Computed values

crystal, symmetry, system, lab value, theory, remark, result
Ti4Se5, I4/m, -, -, DFT (LDA), -, volume 17.6 Å³ per atom
ZrO2, Pnma, -, "ZrO2 (monoclinic, P21/c): density 5.7 g/cm³ (given as specific gravity)", DFT (r2SCAN), -, lattice constant a 10.59 Å; lattice constant b 3.490 Å; lattice constant c 3.837 Å; density 5.769 g/cm³; mean distance to the nearest neighbour 2.070 Å
YScCu2Ga2, P-3m1, -, -, hybrid DFT (HSE06), doubtful: it includes the strain energy of another functional's geometry, formation energy -0.58 eV per atom
CsRbCa2AsSb, P4mm, -, -, r²SCAN+D4, -, volume 38.9 Å³ per atom
AgCuAl2, Cmme, -, -, PET-MAD-S 1.6 (machine-learned potential), -, volume 14.9 Å³ per atom
Cu3AsTe2Se2, C2, -, -, DFT (PBEsol), -, volume 23.3 Å³ per atom
CdTa2O6 (cadmium metatantalate), C2/m, -, -, DFT (PBEsol), without LO-TO splitting, highest zone-center phonon 833 cm⁻¹
BeAg2TiSe4, I-42m, on the lattice of BeAg2TiS4, -, r²SCAN+D3(BJ), without LO-TO splitting, highest zone-center phonon 562 cm⁻¹
Ga2Al2As3Bi, Cmm2, -, -, PET-OMAD-S (machine-learned potential), -, volume 24.9 Å³ per atom
ZrMoSe4, C2/m, -, -, rVV10, -, bulk modulus 36 GPa
SrCo2Sn2, I4/mmm, -, -, PBEsol+DMFT, -, calculated band gap 0.00 eV
CdHfN2, P3m1, -, -, SevenNet-0 (machine-learned potential), -, bulk modulus 146 GPa